Simulation summary

TaRh2B4 in Immm, No. 71, -1.5% strain applied along the [001] axis
functional: SevenNet-0 (machine-learned potential)
remark: doubtful: it relaxed to a cell whose proportions differ from the given one's by over 8%; without LO-TO splitting
highest zone-center phonon frequency: 659 cm-1

Si3GeSn2 in I-4m2, No. 119
functional: GGA-PBEsol
volume: 25 Å³/atom

calcium scandium oxide in Cmcm, No. 63
functional: GGA-PBEsol
bulk modulus: 159 GPa

La4CdNiO4 in Cmmm
functional: r2SCAN+rVV10
formation energy: -2.4 eV/atom

PtPdTl in C2/m, No. 12
functional: PET-OMat-S (machine-learned potential)
shear modulus (Hill average): 33.27 GPa
Young's modulus (Hill average): 92.02 GPa
Poisson's ratio (Hill average): 0.383
longitudinal speed of sound in a polycrystal: 3.349 km/s
transverse speed of sound in a polycrystal: 1.458 km/s
elastic Debye temperature: 187.4 K

NbW4Mo in C2/m, No. 12, +3% strain applied along the [010] axis
functional: r²SCAN
lattice constant a: 9.443 Å
lattice constant b: 4.644 Å
lattice constant c: 5.450 Å
density: 15.65 g/cm³
mean distance to the nearest neighbour: 2.720 Å
shortest distance from Nb to its first shell of neighbours: 2.725 Å

Sc2TiZn6 in P6/mmm, No. 191
functional: GGA-PBEsol
lowest optical phonon at the zone centre (negative if imaginary): 98.81 cm⁻¹

SrAl2H2 in P-3m1
functional: HSE
calculated band gap: 0.0 eV

IrAgCuAl in F-43m, No. 216
functional: GGA-PBEsol
lowest optical phonon at the zone centre (negative if imaginary): 132.9 cm⁻¹

YLuSbTe in C2/m, No. 12
functional: GAM
formation energy: -0.6 eV/atom

TiSi2C3 in P63mc, No. 186, +1% strain applied along the [0001] axis
functional: PBEsol+DMFT
calculated band gap: 1.2 eV

TaPtAl in F-43m, No. 216, uniaxial ε_[110] = -3.6%, ε⊥ = 0
functional: M06-2X
calculated smallest direct gap: 3.179 eV